Simulation summary

crystal & space group & method & formation energy [eV atom⁻¹] & measured \\
\hline
AlF4 & I41/amd & DFT (r2SCAN) & -3.1 & - \\
La6Pt4Sn3 & I4/mcm & DFT (r2SCAN) & -1.1 & - \\
chalcopyrite BeSiSb₂ & - & HSE06+D3 & 0.1 & - \\
orthorhombic PbIn₃AuNa & #51 & DFT (r2SCAN) & -0.2 & - \\
orthorhombic RhLa₃O₇ & #63 & DFT (r2SCAN) & -2.8 & - \\
orthorhombic TiHf₂O₆ & #60 & DFT (r2SCAN) & -3.6 & - \\
trigonal Ti₆Hf₂ScN₉ & #162 & DFT (r2SCAN) & -2.0 & - \\
tetragonal OsTi₂O₆ & #136 & DFT (r2SCAN) & -2.5 & - \\
trigonal BeMg₂AsCl₃ & #164 & DFT (r2SCAN) & -1.5 & - \\
monoclinic Ga₂Mg₃BaGe₂O₁₀Cl₂ & #5 & DFT (r2SCAN) & -2.4 & - \\
PbCd7Cl12F6 & P312 & HSE06+D3 & -1.5 & - \\
hexagonal CuPd₂ & #194 & DFT (r2SCAN) & -0.1 & - \\
monoclinic Ga₆Ag₇Te₁₃ & #5 & DFT (r2SCAN) & -0.3 & - \\
orthorhombic SnSe₂ & #62 & r2SCAN+rVV10 & -0.4 & SnSe2 (P-3m1): formation enthalpy -124.7 kJ/mol (298 K) \\
orthorhombic Hf₂LuO₄N & #63 & hybrid DFT (HSE06) & -3.2 & - \\
trigonal RuCo₉Fe₂ & #164 & DFT (r2SCAN) & 0.0 & - \\